Calculated properties

Sr₂CaScSe₄ (P2/m) was studied in r²SCAN+rVV10, where its m(Sc) equals 0.10 μ_B. Within r²SCAN+rVV10, tantalum triselenide (P2₁/m) is found to have a Drude plasma frequency of 1.07 eV, an rms band velocity at the Fermi level of 2.42 ×10⁵ m/s, a ρ0 × λ of 116 ×10⁻¹⁶ Ω m², a minimum plasma energy ħω_p of 0.65 eV, a ħω_p (max) of 1.56 eV and a resistivity scaling figure of merit ρλ for the best axis of 63.6 ×10⁻¹⁶ Ω m². Ba₄NiRhZn₂ (P-6m2) was studied in r²SCAN+rVV10, where its modulus of elasticity in shear equals 5.5 GPa, its E-modulus equals 15.3 GPa, its Poisson's ratio equals 0.38, its theoretical density equals 4.91 g/cm^3, its B equals 19.2 GPa and its universal elastic anisotropy index equals 4.9. Within r2SCAN, In₅Sb (P-62m) is found to have a worst-axis ρ0λ of 9.25 ×10⁻¹⁶ Ω m². Within r2SCAN, Rb₃Na(BO₃)₂ (P-3m1) is found to have a distance between the nearest boron and oxygen atoms of 1.36 angstrom, a distance between the nearest sodium and oxygen atoms of 2.51 angstrom and a distance between the nearest rubidium and oxygen atoms of 2.85 angstrom. Within r2SCAN, Mg3NbRh4 (I4/mmm) is found to have a modulus of elasticity in shear of 78.7 GPa, an E-modulus of 202 GPa, a Poisson's ratio of 0.28, a theoretical density of 8.01 g/cm^3, a B of 154 GPa and a universal elastic anisotropy index of 0.04. Zr₂ON₂ (P1) was studied in r2SCAN, where its hole effective mass mh* at 10° to the [110] axis equals 1.7 m_0, its hole effective mass mh* at 17° to the [011] axis equals 2.9 m_0 and its hole effective mass mh* at 13° to the [101] axis equals 4.0 m_0. Within r²SCAN+rVV10, PbCdCl₄ (C2/m) is found to have a me* (5° from [001]) of 0.53 m_0, an effective electron mass in the b direction of 0.58 m_0 and a me* at 5° from the (100) plane normal of 1.4 m_0. Mg₃NiO₄ (Pm-3m) was studied in r²SCAN+U shifted to the HSE06 gap, where its lowest photon energy with direct absorption coefficient α_dir ≥ 10 μm⁻¹ equals 5.48 eV, its α_dir(589 nm) equals 0.00 per μm and its maximum theoretical PV efficiency for a 0.5-micrometer-thick absorber (direct absorption only) equals 0.0 %. Ba2Au4Ga3Sn (P-4m2) was studied in r2SCAN, where its occupation n_5p per Ba atom equals 6.0, its band center ε_5p − EF of occupied Ba states equals -13.64 eV, its occupation n_5d per Au atom equals 9.6, its band center ε_5d − EF of occupied Au states equals -4.93 eV, its occupation n_4s per Ga atom equals 1.5 and its band center ε_4s − EF of occupied Ga states equals -6.11 eV. Hf₂ZrPd₄As₄ (Pm) was studied in r2SCAN, where its electric field gradient Vzz at Zr equals 4.78 ×10²¹ V/m², its EFG asymmetry parameter η at the Zr site equals 0.79, its magnitude of the Zr quadrupole coupling constant equals 20.3 MHz and its Zr NQR frequency ν_NQR (highest line) equals 5.57 MHz. CaPd5P (P4/mmm) was studied in r2SCAN, where its reflectivity at 450 nm equals 49 %, its reflectivity at 550 nm equals 58 %, its reflectivity at 633 nm equals 55 % and its reflectivity at 650 nm equals 55 %.